DFT results

r²SCAN predicts that cubic TiSiO4 (F-43m) has a heat of formation of -3.11 eV/atom.
r²SCAN predicts that tetragonal AuNiSi4 (P4/mmm) (remark: doubtful: it includes the strain energy of another functional's geometry) has a heat of formation of 0.05 eV/atom.
PW91 predicts that PdHgP4 (Pc) has a heat of formation of -0.12 eV/atom.
PET-MAD-S 1.6 (machine-learned potential) gives hexagonal Na6NAs (P-6m2) a heat of formation of -0.10 eV/atom.
In the lab, HgSe (F-43m) shows a formation enthalpy of -57.011 kJ/mol, or -0.29544 eV/atom (α, 298 K). GGA-PBE predicts that tiemannite (HgSe) (remark: doubtful: it includes the strain energy of another functional's geometry) has a heat of formation of -0.19 eV/atom.
PBE+D3(BJ) gives monoclinic NaH4GaO4 (P2/m) a heat of formation of -1.34 eV/atom.
GGA-PBE gives hexagonal MoZrN2 (P-6m2) a heat of formation of -0.91 eV/atom.
rVV10 predicts that trigonal Mo2SeTe3 (P3m1) has a heat of formation of -0.26 eV/atom.
DFT-LDA predicts that La2ScNb (Pmm2) has a heat of formation of 0.36 eV/atom.
DFT-LDA predicts that monoclinic ZrHfCl8 (P2) (remark: doubtful: it includes the strain energy of another functional's geometry) has a heat of formation of -2.02 eV/atom.
PBE+D3(BJ) predicts that rhombohedral GaScSe2Te (R3m) has a heat of formation of -0.93 eV/atom.
DFT-LDA predicts that orthorhombic Pb2AlIr3I2 (Imm2) has a heat of formation of 0.08 eV/atom.
optB88-vdW predicts that TcN (P63/mmc) has a heat of formation of -0.13 eV/atom.
PET-OMat-S (machine-learned potential) gives orthorhombic Ge4SSe2Te (Pmmm) a heat of formation of -0.15 eV/atom.
PBE+U gives Ca2CdMn2O7 (Cmcm) a heat of formation of -2.27 eV/atom.
MACE-MPA-0 (machine-learned potential) gives trigonal ZnMgSe2 (P3m1) a heat of formation of -0.98 eV/atom.